gaseous Cr(CO)4, name: tetracarbonylchromium; r²SCAN-D4//ωB97X-D3(BJ); electronic energy of the quintet relative to the singlet: 0.63 eV